First-principles data

* Hf2Ge3Sb (010) surface (Cmcm, No. 63): r2SCAN (remark: on (010), nearest to Sb) r2SCAN activation energy for H2 dissociation from the gas phase 0.94 eV, ETS(H2 dissociation, r²SCAN) 0.94 eV, r2SCAN energy of H2 fragments coadsorbed on neighboring sites -0.14 eV